Simulation summary

bare alpha-Al2O3 (0001), surface Al atom (bonded to 3 O, and to O of the adsorbate; 0.3 Å above the adsorbate-free surface's top heavy atom) beside intact adsorbed COS, coverage 0.73 per nm² by r2SCAN on r2SCAN+rVV10 geometries => ground-state Bader charge of Al 2.48 e, Bader charge of Al with the core hole (hole charge included) 2.95 e